Computed values

compound  symmetry  theory  density of states at the Fermi level [per eV per atom]
AgBaSrZn  F-43m, no. 216  r²SCAN  0.90
Ca<sub>2</sub>Ga<sub>6</sub>Pt  P-3m1, no. 164  r²SCAN  0.39
NbV2MoTe8  Pmm2  r2SCAN+rVV10  0.29
BiFeSc<sub>4</sub>  C2/c, no. 15  r²SCAN  0.55
Ba<sub>5</sub>Ga<sub>2</sub>Mg  I4/mcm, no. 140  r²SCAN  0.74
CoIrRh<sub>2</sub>  I4/mmm, no. 139  r²SCAN  0.89
Sc2PtGa8  P4/mmm  r²SCAN  0.32
InRhTiZn  F-43m, no. 216  r²SCAN  0.31
Rh<sub>6</sub>ZnZr<sub>5</sub>  Immm, no. 71  r²SCAN  0.71
AuPd<sub>2</sub>Te<sub>4</sub>  C2/m, no. 12  r2SCAN+rVV10  0.52
CrLa<sub>5</sub>Pb<sub>3</sub>  P-62m, no. 189  r²SCAN  0.72
GeHf  P6<sub>3</sub>/mmc, no. 194  r²SCAN  0.12
CuNiPdSn  F-43m, no. 216  r²SCAN  0.44
Sr3Mg4In4  Immm  r²SCAN  0.57
Ge<sub>4</sub>Ir<sub>3</sub>La<sub>2</sub>Ni  P-4m2, no. 115  r²SCAN  0.52
Ba4Ag2Au5  P2/m  r²SCAN  0.29